[r²SCAN] Ti3CN2 (10-10) in No. 164, 5.2 Å film (remark: doubtful: it includes the strain energy of another functional's geometry): surface energy γ = 3.21 J/m²
[PBEsol] TiGe2O6 (001) in No. 5, 5.8 Å film: mean nearest-neighbour (NN) spacing = 1.721 Å, slab thickness between the outermost nuclei = 2.878 Å, closest atom–atom distance = 1.690 Å
[r2SCAN+rVV10] PbBr2 in No. 156, atomically thin sheet, 2 layers: mean nearest-neighbour (NN) spacing = 3.042 Å, geometric thickness (center to center of the outermost atoms) = 9.695 Å, average interlayer spacing = 6.330 Å
[PBEsol] ZrCu5 in F-43m, neutral Cu vacancy (16-fold site), 24-atom cell, Zr-rich: formation energy E_f = 1.74 eV